According to r2SCAN, the Sc-Pt-Ni compound ScPt2Ni (P4/mmm) has a volume of 14.8 Å^3/atom.

According to PBEsol, magnesium cyanamide (P63/mmc) (uniaxially strained by -1.2% along [1-100]) has a volume of 10.8 Å^3/atom.

According to WC, Cs2RbMg3H9 (cesium rubidium magnesium hydride) (R-3m) has a volume of 15.8 Å^3/atom.

At the rVV10 level, CuSi2 (copper silicide) (P4/mmm) shows a volume of 14.6 Å^3/atom.

According to LDA, GaAlNSb (Pmc21) has a volume of 17.8 Å^3/atom.

According to r2SCAN, Nb3TiC4 (niobium titanium carbide) (Cmmm) has a volume of 11.0 Å^3/atom.

At the BEEF-vdW level, the V-Pb compound V5Pb (Cmmm) shows a volume of 15.2 Å^3/atom.

According to PBEsol, MgZnS2 (magnesium zinc sulfide) (P-4m2) has a volume of 20.8 Å^3/atom.